Simulation summary

PBE+D3 run on monoclinic Zn2Cd2Se3Te(010) slab (Cm), t_film = 10.5 Å finished: IP = 5.45 eV
r2SCAN run on monoclinic CdMg5O6(100) slab (C2/m), t_film = 13.9 Å finished: IP = 4.58 eV
LDA run on trigonal Hg2CdS3(11-20) slab (P3m1), t_film = 4.2 Å finished: IP = 5.78 eV
PBEsol run on ScInN2 (P4/mmm), (110) surface, 4.5 Å film finished: IP = 3.87 eV
MS2 run on AlN, sheet finished: IP = 5.41 eV
r2SCAN run on rhombohedral SnCdAs2(11-20) slab (R-3m), t_film = 4.0 Å finished: IP = 5.39 eV
LDA+SOC run on PtSSe, atomically thin sheet (remark: doubtful) finished: IP = 5.71 eV
LDA run on monoclinic Al2Se3(010) slab (Cc), t_film = 10.0 Å finished: IP = 6.13 eV